DFT results

VFeGa [I4mm]; r²SCAN; formation energy: -0.05 eV atom⁻¹
LiNbRhGa [F-43m]; MACE-MPA-0 (machine-learned potential); formation energy: -0.48 eV atom⁻¹
In2Sn [Fm-3m]; SCAN; formation energy: 0.01 eV atom⁻¹
Ni4CoAl5 [P4/mmm]; r²SCAN; formation energy: -0.66 eV atom⁻¹
Zr₃Nb₃Ir₂ [Pmm2]; AM05 (remark: doubtful: it includes the strain energy of another functional's geometry); formation energy: -0.41 eV atom⁻¹
C₂H₈CdI₂N₄Se₂ [P2₁/c]; r2SCAN+D3(BJ); formation energy: -0.35 eV atom⁻¹
Ru₃In₂B₂ [Cmmm]; PET-MAD-S 1.6 (machine-learned potential); formation energy: -0.09 eV atom⁻¹
Co₄NiPd₃ [R-3m]; PET-OMat-S (machine-learned potential); formation energy: 0.09 eV atom⁻¹
SbPSe [P4/nmm]; r²SCAN; formation energy: 0.22 eV atom⁻¹
Ti₅Ir [P4/mmm]; HSE (remark: doubtful: it includes the strain energy of another functional's geometry); formation energy: -0.35 eV atom⁻¹
K₂LiSb [Cmcm]; WC; formation energy: -0.54 eV atom⁻¹
MgIn₂N [P6₃/mmc]; GGA-PBEsol; formation energy: 0.09 eV atom⁻¹
cubic perovskite barium metasilicate [Pm-3m]; MS2; formation energy: -2.49 eV atom⁻¹; vs experimental value: BaSiO3 (P212121): formation enthalpy = -1623.6 kJ/mol, or -3.3655 eV/atom (298 K)
Co₂SiGe [P2₁]; r²SCAN; formation energy: -0.24 eV atom⁻¹
TaNi₇ [P-6m2]; AM05 (remark: doubtful: it includes the strain energy of another functional's geometry); formation energy: -0.16 eV atom⁻¹
Nb₂Pb [I4/mmm]; HSE (remark: doubtful: it includes the strain energy of another functional's geometry); formation energy: 0.05 eV atom⁻¹
Mg₂HgBeTe₄ [P3m1]; SCAN; formation energy: -0.58 eV atom⁻¹
Cd₈SSe₂Te₅ [Pmm2]; PET-OMAD-S+D3(BJ) (machine-learned potential); formation energy: -0.36 eV atom⁻¹
La₂YAu₃O₆ [C2/m]; BLYP (remark: doubtful: it includes the strain energy of another functional's geometry); formation energy: -2.37 eV atom⁻¹
ZrTaNbMoS₈ [Pmm2]; rVV10; formation energy: -1.15 eV atom⁻¹
RuGe [Pnma]; AM05 (remark: doubtful: it includes the strain energy of another functional's geometry); formation energy: -0.24 eV atom⁻¹
V₂CuGa [Ama2]; MACE-MPA-0 (machine-learned potential); formation energy: 0.01 eV atom⁻¹
MgCu3S3Te [P3m1]; r²SCAN; formation energy: -0.50 eV atom⁻¹
RhNi₆Ag [P4/mmm]; optPBE-vdW (remark: doubtful: it includes the strain energy of another functional's geometry); formation energy: 0.13 eV atom⁻¹